Simulation summary

We ran rev-vdW-DF2 on Ta adlayer on the Si-terminated TaSi$_2$(10$\bar{1}$2) surface (1.53 nm² of surface per periodic cell) (remark: not checked against measurements; the surface itself rearranges; may be far too high, as forms that rebuild the surface were set aside) and found that its adlayer formation energy per adsorbate at 17.0/nm², with bulk Ta as the reference state is 0.35 eV and its adlayer formation energy per adsorbate at 17.7/nm², with bulk Ta as the reference state is 0.37 eV.

When an adlayer of atomic F on Si-terminated IrSi(011) (axes b < a < c) (1.57 nm² of surface per periodic cell) is calculated with r2SCAN+rVV10//rev-vdW-DF2 (remark: not checked against measurements; the surface itself rearranges; at best metastable in rev-vdW-DF2; may be far too high, as forms that rebuild the surface were set aside), the adsorbate formation energy averaged over the layer, 12.7 nm⁻², with the chemical potential set by F$_2$(g) is -3.71 eV.

When CoAl(110) slab with Al/Co termination and a CH$_3$C adsorbate layer (0.91 nm² of surface per periodic cell) is calculated with optB88-vdW//rev-vdW-DF2 (remark: not checked against measurements; a forced packing, past saturation), the adlayer formation energy per adsorbate at 9.9/nm², with gaseous CH$_4$ and H$_2$ as reference states is 2.12 eV.

When CN* on W(110) (1.14 nm² of surface per periodic cell) is calculated with r2SCAN+rVV10//rev-vdW-DF2 (remark: a forced packing, past saturation), the ΔE$_f$ per adsorbate at θ = 7.9 nm⁻² (ref. CH$_4$(g), NH$_3$(g), H$_2$(g)) is 1.17 eV.